Calculated properties

Q: What does DD-PBE0 on HSE06 geometries give for a nearest-neighbor As(Si)–V(Si) pair in 4H-silicon carbide (4H polytype, charge -1, spin 1, on the quasi-cubic site of Si and the quasi-cubic site of Si, about C1 symmetry, nucleus: C with 3 Si at 1.83 to 1.85 Å, 3.4 Å from the atom with the most spin)?
A: The carbon-13 contact hyperfine coupling is 56.9 MHz, the anisotropic ¹³C HFC A_aniso (A∥ = A_iso + 2A_aniso) is 27.2 MHz and the site spin magnetisation (Voronoi-cell integration) is 0.625 electrons.

Task: estimate the ωB97M-V//r2SCAN+rVV10 result for benzotriazole adsorbed on α-cristobalite SiO2(101) with 4.9 single silanols per nm² (coverage 0.61 per nm², intact) (remark: the same calculation in r2SCAN+rVV10 missed its lab check).
Answer: adsorption energy (negative if bound) -1.08 eV

Task: estimate the scalar-relativistic LDA result for an isolated pair of neutral Pd and Cs atoms (lowest electronic state found, head-on collision, by centre-of-mass energy) (remark: not checked against measurements).
Answer: minimum approach distance at an energy of 1 eV 1.915 Å, minimum approach distance at an energy of 3 eV 1.836 Å, minimum approach distance at an energy of 10 eV 1.674 Å, minimum approach distance at an energy of 30 eV 1.470 Å, minimum approach distance at an energy of 100 eV 1.215 Å and minimum approach distance at an energy of 300 eV 0.980 Å

Task: estimate the ωB97M-V/SMD//B3LYP-D4 result for the splitting of the silicon model compound Si(SiH₃)₂(OH)-SiH₃ at the Si-Si bond by HF in water (2 further explicit waters, etchant at 1 mol/L, associative path) (remark: this method missed its lab check).
Answer: complexation free energy at 25 °C (reactant complex minus separated reactants) 21.9 kJ mol⁻¹, free energy of TS1 with respect to the isolated reactants at 25 °C (Si–F formation with 2 H transfers) 70.7 kJ mol⁻¹, Gibbs free energy of the intermediate (adduct) relative to the separated reactants at 25 °C 67.6 kJ mol⁻¹, ΔG(TS2) vs. separated reactants (Si–Si cleavage, 2 H transfers, 25 °C) 105.9 kJ mol⁻¹ and G_rel of the product complex (25 °C, reference: infinitely separated reactants) -87.1 kJ mol⁻¹

Q: What does PBEsol + transition-state theory with r2SCAN vibrations give for interstitial Ni in NiAl (Pm-3m) (remark: the same calculation in r2SCAN missed its lab check on diffusion in compounds)?
A: The base-10 logarithm of the defect diffusivity in cm²/s at 300 °C is -4.7.

Task: estimate the RPBE ΔSCF on r2SCAN+rVV10 geometries result for an N atom (bonded to 2 H, and to 2 Al of the surface) of intact adsorbed NH2 on clean (111) surface of aluminum (coverage 0.91 per nm²) (remark: not checked against measurements).
Answer: EB(N 1s) + Φ(adsorbate-free surface) − EB(N 1s of N bonded to 3 H in gas-phase NH₃) -2.84 eV

Q: What does scalar-relativistic Hartree-Fock give for an isolated In⁰–Re⁰ atom pair (lowest electronic state found, relative to the separate atoms) (remark: not checked against measurements; lacks spin-orbit coupling, which matters here)?
A: The energy relative to the separated atoms at R = 1.8 Å is 12.28 eV, the energy relative to the separated atoms at R = 2 Å is 5.661 eV, the energy relative to the separated atoms at R = 2.2 Å is 2.659 eV and the energy relative to the separated atoms at R = 2.4 Å is 1.174 eV.

Q: What does r2SCAN-D4//ωB97X-D3(BJ) give for the gas-phase ligand exchange RhCl(CO)2 + SiH2I2 → RhI(CO)2 + SiH2ClI (remark: not checked against measurements)?
A: The heat of reaction ΔH at 298 K is -41.7 kJ mol⁻¹.